Simulation summary

cubic NiAl (Pm-3m, cubic), Sc on Al's site at the antiphase boundary on (110), 1/2[1-11] shift, after a sideways translation away from the ideal geometry; DFT-r2SCAN; net atomic charge of Sc from Bader analysis, site nearest the fault plane: 1.45 e; nearest-neighbour distance of Sc at the site closest to the fault plane: 2.521 Å; Q_Bader(Sc), far from the fault: 1.48 e; Sc nearest-neighbour distance far from the fault plane: 2.55 Å; relaxation volume far from the fault: 7.5 Å^3
one Sc atom on free-standing monolayer 1H-MoSe2 with one Mo vacancy, where it lands; r²SCAN+rVV10; Bader partial charge of scandium: 1.64 e; atomic moment of scandium by Hirshfeld analysis: 0.21 μ_B; total magnetic moment: 3 μ_B; closest Sc–Se distance: 2.63 Å; closest Sc–Mo distance: 3.40 Å
bixbyite Sc2O3, oxygen vacancy, charge 0, atom: Sc with 5 O at 2.07 to 2.15 Å, 2.2 Å from the defect; DFT-r2SCAN (remark: leaves out electrons in basins with no nucleus); ground-state Bader charge of Sc: 1.82 e; Δq_Bader(Sc) relative to the pristine bulk: -0.25 e
hexagonal ZnO (P63mc, hexagonal), Sc on Zn's site at the I2 stacking fault on (0001), charge state +1; DFT-r2SCAN; net atomic charge of Sc from Bader analysis, site nearest the fault plane: 2.02 e; nearest-neighbour distance of Sc at the site closest to the fault plane: 1.988 Å; Q_Bader(Sc), far from the fault: 2.03 e; Sc nearest-neighbour distance far from the fault plane: 1.988 Å
one Sc atom on free-standing graphene with a Stone-Wales defect, where it lands; r²SCAN+rVV10; Bader partial charge of scandium: 1.44 e; atomic moment of scandium by Hirshfeld analysis: 0.50 μ_B; total magnetic moment: 1 μ_B; closest Sc–C distance: 2.15 Å
hexagonal Ru (P63/mmc, hexagonal), Sc on Ru's site at the coherent twin boundary on (10-12); DFT-r2SCAN; Bader charge of Sc at the tighter fault-plane site: 1.43 e; d_NN(Sc), tighter site in the fault plane: 2.574 Å; Q_Bader(Sc), far from the fault: 1.50 e; Sc nearest-neighbour distance far from the fault plane: 2.7 Å; relaxation volume far from the fault: 4.8 Å^3
cubic Pt (Fm-3m, cubic), Sc on Pt's site at the top of the slip by 1/6[11-2] on (111); DFT-r2SCAN; net atomic charge of Sc from Bader analysis, site nearest the fault plane: 1.71 e; nearest-neighbour distance of Sc at the site closest to the fault plane: 2.76 Å; Q_Bader(Sc), far from the fault: 1.70 e; Sc nearest-neighbour distance far from the fault plane: 2.77 Å; relaxation volume far from the fault: 2.0 Å^3
single Sc adatom on a defect-free, free-standing h-BN monolayer, in its adsorbed configuration; r²SCAN+rVV10; Bader partial charge of scandium: 0.54 e; atomic moment of scandium by Hirshfeld analysis: 2.13 μ_B; total magnetic moment: 3 μ_B; closest Sc–N distance: 2.53 Å; closest Sc–B distance: 2.54 Å